We ran DFT-r2SCAN on Ca₂PdCuP₂ in #187 ((0001)-plane biaxial strain: +2%) and found that its near-Fermi-level density of states (DOS, window half-width ≈ 0.2 eV) is 0.275 states/eV per atom, its strain energy per atom is 10.90 meV/atom and its average in-plane stress (σ_xx + σ_yy)/2 (tensile > 0) is 4.475 GPa.
When LaPd₄Al₃ in #12 ((0001)-plane biaxial strain: +2%) is calculated with DFT-PBEsol (remark: doubtful: it relaxed to a cell whose proportions differ from the given one's by over 8%), the near-Fermi-level density of states (DOS, window half-width ≈ 0.2 eV) is 0.511 states/eV per atom, the strain energy per atom is 9.310 meV/atom and the average in-plane stress (σ_xx + σ_yy)/2 (tensile > 0) is 4.320 GPa.
When Pd₂Co₃Ni₂ in #160 ((112̄0)-plane biaxial strain: -2%) is calculated with DFT-PBEsol, the near-Fermi-level density of states (DOS, window half-width ≈ 0.2 eV) is 1.180 states/eV per atom, the electron spin polarization in an energy window around E_F is -72.18 %, the largest atomic spin magnetic moment is 1.821 μB, the strain energy per atom is 12.39 meV/atom and the average in-plane stress (σ_xx + σ_yy)/2 (tensile > 0) is -8.520 GPa.
We ran DFT (LDA) on Co3Ge2S2 in R-3m and found that its near-Fermi-level density of states (DOS, window half-width ≈ 0.2 eV) is 0.615 states/eV per atom, its electron spin polarization in an energy window around E_F is 13.85 % and its largest atomic spin magnetic moment is 0.157 μB.
When Ag₂SnSbSe₄ in #10 is calculated with LDA (VWN), the near-Fermi-level density of states (DOS, window half-width ≈ 0.2 eV) is 0.229 states/eV per atom.
When Sr₂HfNbSe₆ in #123 is calculated with DFT-r2SCAN, the near-Fermi-level density of states (DOS, window half-width ≈ 0.2 eV) is 0.303 states/eV per atom.
When Hf₃Ge₂ in #127 (at p = 5 GPa) is calculated with MS-PBEl, the near-Fermi-level density of states (DOS, window half-width ≈ 0.2 eV) is 0.678 states/eV per atom.
When TaAg₈ in #139 (at p = 6 GPa) is calculated with DFT-PBEsol, the near-Fermi-level density of states (DOS, window half-width ≈ 0.2 eV) is 0.385 states/eV per atom.